DFT results

Formula  Space group  Case  Theory  Remark  Result
Sr2SnTiO6  P4/mmm  -  DFT-r2SCAN  -  computed E_gap 2.37 eV
trigonal WTiCN  P3m1  -  rSCAN  doubtful: it includes the strain energy of another functional's geometry  enthalpy of formation -0.61 eV per atom
SnGeS2  -  sheet, uniaxial strain ε_yy = -1.5%, y in-plane and ⊥ shortest lattice vector  rev-vdW-DF2  -  transverse in-plane strain ε_trans 0.673 %
rhombohedral Zn2SSe  R3m  -  DFT-PBE  -  computed minimum direct band gap 1.358 eV
hexagonal In3Zn6Co2K  P6/mmm  -  DFT-PBE  -  net spin moment 0.10 μ_B/atom
tetragonal GaYN2  P4/mmm  -  DFT-PBEsol  without LO-TO splitting  highest phonon wavenumber at q = 0 (without LO–TO splitting) 554 cm^-1
NbMoS4  P-6m2  +1.5% uniaxial strain along [11-20]  PBE+D2  -  computed E_gap 0.00 eV
Ti4Co7Ge3Si3  R3m  -1% biaxial strain in the (0001) plane  DFT-r2SCAN  doubtful: the average over energy may be far from the value at the Fermi level itself, and can even change the other way  density of states N(E) averaged over approximately E_F ± 0.4 eV 0.710 states/eV per atom
tetragonal Be2HgSeTe2  I-4m2  -  DFT-PBE  -  c13 39.70 GPa; c33 82.51 GPa; c44 33.47 GPa; Poisson's ratio (Voigt–Reuss–Hill average) 0.279; aggregate compressional wave velocity V_P 3.791 km/s; S-wave velocity of the polycrystalline material 2.100 km/s
orthorhombic Mo2WSi6  C222  under biaxial strain of -4.5% in the (001) plane  DFT-HSE06  -  computed E_gap 0.73 eV
Pb4SnS4Se  R3m  -2.4% biaxial strain in the (11-20) plane  DFT-PBE  -  (11-20) out-of-plane strain 1.845 %
rhombohedral AlSc3O6  R-3  -  DFT-r2SCAN  doubtful  reciprocal of the direction-averaged inverse hole effective mass 2.723 m_0
hexagonal VHfN2  P-6m2  -  DFT-PBE  doubtful  mean carrier speed at the Fermi energy 3.297 10⁵ m/s
NaLaTi2O6  P4/mmm  +1.6% uniaxial strain along [110]  DFT-PBEsol  -  ΔE vs. the undeformed cell 2.199 meV/atom; tension-positive uniaxial stress 4.029 GPa
trigonal Mn5Nb5Si6  P31m  at a pressure of 4 GPa  DFT-PBE  -  lattice constant a 7.179 Å; c-axis lattice parameter 5.021 Å; density 6.726 g/cm³; nearest-neighbor distance averaged over all atoms 2.454 Å; min. Nb–1NN distance 2.451 Å; first-shell Nb bond distance (max.) 3.212 Å
BaSrTi2O6  P4/mmm  P4/mmm order with 33% unlike pairs  PET-OMat-S (machine-learned potential)  -  relative energy vs. Fm-3m ordering -6.324 meV/atom
trigonal Ni6Fe3GeSi2  P-3m1  -  DFT-PBEsol  -  density 8.134 g/cm³; nearest-neighbor distance averaged over all atoms 2.389 Å; lattice constant a 3.962 Å; c-axis lattice parameter 9.741 Å; mean first-shell distance at the Ni site 2.556 Å
tetragonal BiCe2O2  I4/mmm  -  DFT-PBEsol  -  enthalpy of formation -2.62 eV per atom
orthorhombic ZrHfO4  Pban  -  RPBE  -  enthalpy of formation -3.29 eV per atom
BaSrHfZrO6  Pmmm  -0.5% uniaxial strain along [001]  DFT-r2SCAN  -  computed E_gap 4.00 eV
BaAg2SnS4  I222  +4.5% shear strain between [100] and [010]  DFT-PBE  -  reciprocal of the direction-averaged inverse hole effective mass 0.466 m_0; ΔE vs. the undeformed cell 2.433 meV/atom; shearing stress 0.659 GPa
ZrSSe  -  sheet, same cell size and shape as PtSSe  DFT-PBE  doubtful  CBM depth below vacuum 5.31 eV
tetragonal Mn2LaGe2  I4/mmm  under biaxial strain of -1.5% in the (001) plane  MACE-MPA-0 (machine-learned potential)  -  ΔE vs. the undeformed cell 2.242 meV/atom; mean in-plane normal stress in the tension-positive convention -1.310 GPa
CdBe5Se6  P3m1  -  DFT-PBEsol  -  bulk modulus 72 GPa
tetragonal TaTiO4  P-4m2  at a pressure of 8 GPa  DFT-PBEsol  -  net spin moment 0.15 μ_B/atom
tetragonal Al7Cu3Co2Ru2  P4mm  under biaxial strain of +0.8% in the (001) plane  PET-OMat-S (machine-learned potential)  -  ΔE vs. the undeformed cell 0.924 meV/atom; mean in-plane normal stress in the tension-positive convention 1.484 GPa
BiSc2SbSe4Te2  -  sheet, -1% equibiaxial in-plane strain  DFT-r2SCAN  -  reciprocal of the direction-averaged inverse hole effective mass 0.415 m_0
trigonal Mo2S2SeTe  P3m1  ε_[0001] = +1%, uniaxial  PBE+D3(BJ)  without LO-TO splitting  highest phonon wavenumber at q = 0 (without LO–TO splitting) 444 cm^-1
rocksalt InN  -  -  DFT-PBE  -  G_VRH 95.97 GPa; Young's modulus E in the Hill approximation 240.3 GPa; c11 253.9 GPa; c12 115.3 GPa; c44 119.4 GPa; Poisson's ratio (Voigt–Reuss–Hill average) 0.252
rhombohedral Nb2Hf3C5  R-3m  at a pressure of 2.5 GPa  LAK  -  density of states N(E) averaged over approximately E_F ± 0.2 eV 0.265 states/eV per atom
monoclinic ZrHf2SiO8  Cm  at a pressure of 7.5 GPa  DFT-PBE  -  lattice constant a 14.43 Å; unit cell dimension b 3.191 Å; c-axis lattice parameter 6.163 Å; density 7.079 g/cm³; nearest-neighbor distance averaged over all atoms 1.881 Å; min. Si–1NN distance 1.672 Å
GeBi2Te4  -  sheet  DFT-PBEsol  doubtful  ionization energy 5.22 eV